Calculated properties

fcc Cu Σ27 (115)[1-10] STGB with Ni, with 1.0 solute atoms per square nanometre by RPBE (remark: the same calculation in r2SCAN missed its lab check; may depend on the cell's size; the solute's site lies off the boundary plane) → most negative segregation energy among the sites, from the most stable site in bulk Cu (negative = attractive) -0.03 eV